Computed values

| formula | case | functional | remark | highest potential energy of any trajectory frame, referenced to the ideal crystal [eV] |
|---|---|---|---|---|
| HfO2 | recoiling Hf atom, monoclinic baddeleyite structure, axes a < b < c, β = 99°, bonded to 7 O, 192-atom cell at 0 K, kicked about 3° off [001], 31° from pointing at a bonded neighbour, on a line that passes 1.1 Å from the O atom 1.8 Å ahead, one trajectory after a recoil of 39.1 eV | HSE06 on r2SCAN geometries | not checked against measurements | 27.92 |